We ran r2SCAN + defect scattering theory on off-center Ar on the Nb site in Nb (niobium) (Im-3m) and found that its residual resistivity in the dilute limit is 6.53 μΩ cm per at.%.

We ran optB88-vdW//r2SCAN+rVV10 on bis(ethylcyclopentadienyl)ruthenium adsorbed on a full inhibitor layer of benzaldehyde (bound by benzaldehyde → C7H5O* + ½ H2; 2.5 per nm²) on clean Ru(0001) surface (slab cell with a surface area of 1.57 nm²) (remark: not checked against measurements) and found that its molecular adsorption energy (negative if bound) is -1.20 eV.

When a surface Ta atom (bonded to H and 10 Ta; level with the adsorbate-free surface's top heavy atom; one of 2 alike) beside reacted MeOH (split into CH3O (on Ta) and H (on Ta)) on clean Ta(110) surface (coverage 0.81 × 10¹⁴ cm⁻²) is calculated with r2SCAN+rVV10 (remark: other products may be lower), the bond length Ta-H is 2.05 Å, the shortest bond length Ta-Ta is 2.78 Å and the longest bond length Ta-Ta is 3.33 Å.

When the gas-phase DEA pathway of SiH3(OCH2CF3) with SiH3⁻ as the ionic fragment and OCH2CF3 as the neutral fragment is calculated with r2SCAN-D4//ωB97X-D3(BJ) (remark: not checked against measurements), the thermochemical threshold energy at 0 K is 3.13 eV.

When the gas-phase dissociative electron attachment e⁻ + TaCl(OH) → TaCl⁻ + OH is calculated with ωB97M-V//ωB97X-D3(BJ) (remark: not checked against measurements; includes a large, rough spin-orbit shift; a ground state's spin is unsure), the thermochemical threshold energy at 0 K is 4.29 eV.

We ran r2SCAN+rVV10 on a C atom (bonded to 3 H and O) of intact adsorbed MeOH on Mo(110)-(2×1) with 0.5 ML of O in threefold hollow sites (coverage 0.89 × 10¹⁴ cm⁻²) and found that its bond length C-H is 1.09 Å, its bond length C-O is 1.45 Å and its height above the adsorbate-free surface's top heavy atom is 2.0 Å.

We ran transition-state theory on ωB97M-V//PBE0-D3(BJ) on the gas-phase reaction Be(OEt)2 → BeH(OEt) + MeCHO (remark: not checked against measurements; the saddle lies below the separated products) and found that its log10 of the high-pressure rate constant in s⁻¹ (200 °C) is -7.3, its log10 of the high-pressure rate constant in s⁻¹ (300 °C) is -3.6 and its log10 of the high-pressure rate constant in s⁻¹ (400 °C) is -1.1.

We ran HSE06 on r2SCAN geometries on GaAs (F-43m) with a substitutional tin concentration of 1.4×10²¹ cm⁻³ (6.25% of the gallium sublattice) (neutral dopants on a regular lattice, r2SCAN cell of the dopant-free crystal, SOC off) (remark: not checked against measurements) and found that its band velocity relative to the undoped band's (corrected for the array's band folding, at the Fermi surface) is 1, its spectral weight kept by the unfolded band (at the Fermi surface) is 83 %, its share of the band on Sn (at the Fermi surface) is 14 % and its share of the band on the replaced atom before doping (at the Fermi surface) is 3.9 %.

When La-site Si in hexagonal lanthanum oxide (P-3m1) (lowest-energy structure taken separately for each charge) is calculated with HSE (remark: not checked against measurements), the relaxation volume (charge -1, Fermi level at the valence band top) is 5.9 Å³, the relaxation volume (charge -1, Fermi level at the conduction band bottom) is 5.0 Å³, the slope of the formation energy with tensile biaxial strain in the (001) plane (charge -1, Fermi level at the valence band top) is -51 meV/%, the slope of the formation energy with tensile strain under uniaxial stress along [100] (charge -1, Fermi level at the valence band top, minimum over orientations) is -15 meV/% and the slope of the formation energy with tensile strain under uniaxial stress along [100] (charge -1, Fermi level at the valence band top, maximum over orientations) is 4 meV/%.

When wz-Al0.67Sc0.33N with a cation-site La concentration of 8.33% ((0001) film, -2% biaxial strain, one Al28Sc16La4N48 SQS, single-domain) is calculated with GGA-PBEsol (remark: not checked against measurements), the elastic constant C11 is 250 GPa, the elastic constant C12 is 142 GPa, the elastic constant C13 is 119 GPa, the elastic constant C33 is 224 GPa and the elastic constant C44 is 64 GPa.

When single Nb atom on freestanding 1H-phase MoSe2 monolayer with both Se atoms removed from each of two neighbouring columns is calculated with r2SCAN+rVV10 (remark: this method missed its lab check), the binding energy (at its deepest site, against the free atom, positive if bound) is 6.52 eV, the energy relative to the free atom (at the transition state for passing through) is -5.66 eV, the energy relative to bulk Nb (at its deepest site) is 0.24 eV, the energy relative to bulk Nb (at the transition state for passing through) is 1.10 eV, the energy relative to an adatom on the pristine sheet (at its deepest site) is -4.33 eV and the energy relative to an adatom on the pristine sheet (at the transition state for passing through) is -3.47 eV.

We ran r²SCAN on RhBaGe3 (I4mm) (geometry optimized at the r²SCAN level) and found that its product ρλ of resistivity and mean free path (constant mean free path, along a) is 22.3 ×10⁻¹⁶ Ω m², its product ρλ of resistivity and mean free path (constant mean free path, along c) is 16.7 ×10⁻¹⁶ Ω m² and its product ρλ of resistivity and mean free path (constant mean free path, from the conductivity's mean over directions) is 20.1 ×10⁻¹⁶ Ω m².